Computed values

r2SCAN predicts that H_i in a-In-Zn-O (In:Zn = 5:1) (mean value over the sites) (remark: a learned potential made the glass; not checked against measurements; leaves out levels buried in the valence band, so may be too shallow; some of its traps are shallow in r2SCAN, and may ionise in a larger cell) has a filled defect level Ed − E_CBM (Kohn-Sham), charge -1, as a hydroxyl beside two trapped electrons of -0.01 eV. DD-PBE0 gives an H-occupied O vacancy in amorphous In-Ti oxide with In:Ti = 5:1 (mean value over the sites) (remark: a learned potential made the glass; not checked against measurements; leaves out levels buried in the valence band, so may be too shallow; some of its traps are shallow in r2SCAN, and may ionise in a larger cell) an occupied KS defect level relative to the CBM, charge state -1 of -1.62 eV. r2SCAN predicts that V_O in a-In-Sn-O (In:Sn = 1:1) (mean value over the sites) (remark: a learned potential made the glass; probably too shallow; leaves out levels buried in the valence band, so may be too shallow; some of its traps are shallow in r2SCAN, and may ionise in a larger cell) has an occupied KS defect level relative to the CBM, charge state 0 of -0.47 eV. HSE06 (relaxed in HSE06) gives an O vacancy in amorphous In-Sn oxide (In:Sn = 5:1) (mean over sites) (remark: a learned potential made the glass; probably too shallow; leaves out levels buried in the valence band, so may be too shallow; some of its traps are shallow in r2SCAN, and may ionise in a larger cell) an occupied KS defect level relative to the CBM, charge state 0 of -0.80 eV. HISS gives V_O in amorphous In-Mg-Zn-O (In:Mg:Zn = 3:1:2 at. ratio) (mean value over the sites) (remark: a learned potential made the glass; leaves out levels buried in the valence band, so may be too shallow; some of its traps are shallow in r2SCAN, and may ionise in a larger cell) an occupied KS defect level relative to the CBM, charge state 0 of -1.50 eV. HISS predicts that hydrogen interstitial (H_i) in a-In-Sn-Zn-O with In:Sn:Zn = 4:1:1 (mean value over the sites) (remark: a learned potential made the glass; not checked against measurements; leaves out levels buried in the valence band, so may be too shallow; some of its traps are shallow in r2SCAN, and may ionise in a larger cell) has a filled defect level Ed − E_CBM (Kohn-Sham), charge -1, as a hydroxyl beside two trapped electrons of -1.06 eV. HSE06 (relaxed in HSE06) predicts that H_i in a-Ga-Sn-O (Ga:Sn = 1:1) (mean value over the sites) (remark: a learned potential made the glass; not checked against measurements; leaves out levels buried in the valence band, so may be too shallow; some of its traps are shallow in r2SCAN, and may ionise in a larger cell) has a filled defect level Ed − E_CBM (Kohn-Sham), charge -1, as a hydroxyl beside two trapped electrons of -1.07 eV.